Formula; Symmetry; Case; Theory; Remark; DOS within ~0.4 eV of EF [states/eV per atom]
MoSTe; Pm; -; LAK; -; 0.286
In2GaSb3; P3m1; Sn(In) center (site 2 of 2), substitution level 1/8; PBEsol; doubtful; 0.138